Calculated properties

With r2SCAN, we obtain for K2HgBr3Cl in Cm (remark: doubtful: the cell and its end members may not have kept one structure) an energy of mixing ΔE_mix (reference states: K2HgCl4 and K2HgBr4, both in space group C2/m) of 3.438 meV per atom.